Computed values

TiN(111) with θ(O) = 1 at the next N sites and θ(H) = 1/3 on top of the O, tetrakis(dimethylamido)hafnium adsorbed on a full inhibitor layer of 3-hexyne (bound by hexyne + H* → C6H11*; 3.1 per nm²), 1.62 nm² supercell by r2SCAN+rVV10 (remark: not checked against measurements) -> molecular adsorption energy (negative if bound) -0.70 eV
a-HfO2 with an OH site density of 6.7 sites/nm², tetraisopropoxohafnium adsorbed on a full inhibitor layer of bis(dimethylamino)dimethylsilane (bound by SiMe2(NMe2)2 + H* → SiC4H12N* + C2H7N; 1.7 per nm²), less one molecule per cell,, 1.19 nm² supercell by HSE06-D3(BJ)//r2SCAN+rVV10 (remark: not checked against measurements; crowded by its periodic images; includes a rearrangement of the surface; one patch of a glass that a learned potential made) -> molecular adsorption energy (negative if bound) -1.98 eV
clean (110) facet of W, dimethylbis(methylcyclopentadienyl)hafnium adsorbed on a full inhibitor layer of aniline (bound by aniline → C6H6N* + ½ H2; 2.7 per nm²), 1.48 nm² supercell by optB88-vdW//r2SCAN+rVV10 (remark: not checked against measurements) -> molecular adsorption energy (negative if bound) -1.03 eV